When orthorhombic ordered Sn0.75Ge0.25O2 in Pmmm (+1% equibiaxial strain in (010)) is calculated with mBJ, the CBM effective mass is 0.25 m0.
We ran r2SCAN+rVV10 on α-tetrathiafulvalene (C6H4S4) (at a pressure of 1 GPa) (remark: doubtful) and found that its CBM effective mass is 1.19 m0.
Experiment gives Nb2O5 (α) an electron mass of 4 m_e (oxygen-deficient, n-type, Seebeck effect). When N-Nb2O5 in C2/m (+3% biaxial strain in the (100) plane, other dimensions held) is calculated with r2SCAN+rVV10, the CBM effective mass is 0.73 m0.
When monoclinic CH3BCl5NSi in P21/m is calculated with rVV10 (remark: doubtful), the CBM effective mass is 2.88 m0.
We ran r2SCAN+D3(BJ) on hexagonal ordered InSe0.5S0.5 in P-6m2 (+2% equibiaxial strain in (0001)) and found that its CBM effective mass is 0.12 m0.
We ran r2SCAN meta-GGA on Ga5P2AsSb2 in I-4m2 and found that its CBM effective mass is 0.07 m0.
When Li2ThBi2 in P-3m1 (at 3 GPa) is calculated with r2SCAN+rVV10, the CBM effective mass is 0.36 m0.
We ran rMS-RPBEl on trigonal Ac2SiI2 in P-3m1 (+1% equibiaxial strain in (0001)) and found that its CBM effective mass is 0.36 m0.
When C2ZnN2Se2 in P21/c is calculated with HSE06+D3(BJ), the CBM effective mass is 1.04 m0.
We ran HSE06 hybrid DFT on GaAl4As5 in I-4m2 (remark: doubtful) and found that its CBM effective mass is 0.31 m0.
When orthorhombic Cs2Te3 in Cmc21 (uniaxially strained by +2% along [100]) is calculated with DFT (PBEsol), the CBM effective mass is 0.49 m0.
When Li2PbSnS2Se2 in P-421m is calculated with DFT (PBEsol), the CBM effective mass is 0.54 m0.
When anticotunnite Li2O is calculated with r2SCAN meta-GGA (remark: doubtful: the differences between the cells may be largely numerical noise or rounding), the CBM effective mass is 0.83 m0.
We ran HSE06+D3 on rhombohedral La2Te2S in R-3m (-1.5% equibiaxial strain in (0001)) and found that its CBM effective mass is 0.48 m0.
Experimentally, unstrained ZnS (phase not stated) has an electron mass of 0.28 m_e (at Γ). We ran r2SCAN meta-GGA on 8H-ZnS (+2.4% equibiaxial strain in (11-20)) and found that its CBM effective mass is 0.19 m0.
We ran PBEsol+U on AgScSe2 in P3m1 and found that its CBM effective mass is 0.77 m0.
We ran TM on gamma-MgH2 (uniaxially strained by +1.6% along [010]) and found that its CBM effective mass is 0.55 m0.
When triclinic Cu3AgNb4O12 in P1 is calculated with r2SCAN meta-GGA, the CBM effective mass is 0.97 m0.
When double perovskite Cs2NaYBr6 is calculated with rSCAN, the CBM effective mass is 1.32 m0.
We ran r2SCAN meta-GGA on monoclinic Mg3Cd2S2Te3 in Cm and found that its CBM effective mass is 0.20 m0.
We ran mTASK on Li2CdSiS2Se2 in C2 and found that its CBM effective mass is 0.30 m0.
We ran LAK on cubic BaLu2O4 in Fd-3m and found that its CBM effective mass is 0.40 m0.
We ran MVS on C10H14O4Pt in P-1 (at 1.5 GPa) and found that its CBM effective mass is 2.24 m0.
We ran HSE06 hybrid DFT on ZnHgSSe in P3m1 (-4.5% biaxial strain in the (10-10) plane) and found that its CBM effective mass is 0.11 m0.